{"compound": "bare (10-10)-oriented β-Si3N4 surface", "system": "C atom (in C3H9Si; bonded to 3 H and Si; C-Si 1.86 Å; one of 2 alike) of reacted SiMe3Cl (split into C3H9Si (on N) and Cl (on Si)), coverage 0.76 per nm²", "method": "PBEsol ΔSCF on r2SCAN+rVV10 geometries", "remark": "its lab check passed, but had no case like this; other products may be lower", "C 1s binding energy (referenced to the vacuum level of the adsorbate-free surface, calibrated to one measured line) [eV]": 288.98}